We ran r²SCAN on a Si vacancy near the HfSiO4/Si(001) interface (in Si, 4.6 Å from interface 1 (upper Si(001) face in contact with HfSiO4), site coordinated by 4 Si) (remark: one site in one model; shallow levels aren't counted; a nearby site is lower; a lower state of another sort isn't counted) and found that its stable charge state q for EF = EV (Si) is 0.00 e and its equilibrium defect charge for the Fermi level at EC of Si is -1 e.
When N on Si's site near the interface of nitrided SiO2 on Si(001) (z = 7.6 Å into Si, with z = 0 at interface 1) is calculated with HSE (remark: one site in one model; shallow levels aren't counted), the stable charge state q for EF = EV (Si) is 1 e and the equilibrium defect charge for the Fermi level at EC of Si is -1 e.
When vacant N site near the junction of Si3N4 with the (001) surface of Si (distance from interface 1 into the amorphous Si3N4: 2.1 Å) is calculated with r²SCAN (remark: one site in one model; shallow levels aren't counted; a lower state of another sort isn't counted), the stable charge state q for EF = EV (Si) is 1 e and the equilibrium defect charge for the Fermi level at EC of Si is 0.00 e.
When an O vacancy near the interface of Hf0.5Zr0.5O2/SiO2 on the Si(001) substrate (interface 2, first SiO2/Hf0.5Zr0.5O2 contact, 0.1 Å inside a-Hf0.5Zr0.5O2) is calculated with TASK (remark: one site in one model; shallow levels aren't counted; the defect moves or rebonds away from this site; includes a wider rearrangement of the stack; a lower state of another sort isn't counted; a lower structure may be missing), the stable charge state q for EF = EV (Si) is 2 e and the equilibrium defect charge for the Fermi level at EC of Si is 0.00 e.
We ran HSE on a complex of hydrogen with silicon-site phosphorus close to where HfO2 meets (001)-oriented Si (8.5 Å deep in Si, interface 1, top HfO2/Si(001) interface) (remark: one site in one model; shallow levels aren't counted; the passivant doesn't stay bonded at the defect) and found that its stable charge state q for EF = EV (Si) is 2 e and its equilibrium defect charge for the Fermi level at EC of Si is 0.00 e.
When interstitial hydrogen near the interface between Al2O3 and Si(001) (1.0 Å inside a-Al2O3, from interface 2, the lower Si(001)/a-Al2O3 interface, bonded to 1 O in the +1 charge state and to 1 Si in the -1 state) is calculated with TASK (remark: one site in one model; shallow levels aren't counted; its depth differs with its charge), the stable charge state q for EF = EV (Si) is 1 e and the equilibrium defect charge for the Fermi level at EC of Si is -1 e.